DFT results

[r2SCAN shifted to the HSE06 gap] ordered NaLiSe0.5S0.5 (space group P4mm): direct absorption onset at α = 1 μm⁻¹ = 3.75 eV, calculated absorption onset relative to the band gap = 0.04 eV, direct absorption onset at α = 10 μm⁻¹ = 4.66 eV, absorption coefficient at 589 nm from direct transitions = 0.00 per μm, η_max of an ideal 0.5 μm thick solar cell (direct transitions only) = 0.4 %